Task: estimate the DFT-r2SCAN result for an O atom (bonded to 1 Ga and 3 Zn; to 1 Ga and 2 Zn without the defect; 3.74 Å from the defect) at interstitial H (charge +1; as a hydroxyl; nearest metals Ga at 2.4 Å, Zn at 2.5 Å, Zn at 2.6 Å, Zn at 2.8 Å and Ga at 2.9 Å) in amorphous Ga-Zn oxide (Ga:Zn = 1:2) (remark: not checked against measurements; a learned potential made the glass; includes a lasting rearrangement of the glass; without the cell's charged background, about 0.2 eV higher per unit of positive charge; with the core hole its sign may differ).
Answer: O 1s binding energy shift in the initial-state approximation, relative to the O mean in the pristine film 0.44 eV and O 1s BE shift (initial state only, same atom, defective minus pristine) 0.52 eV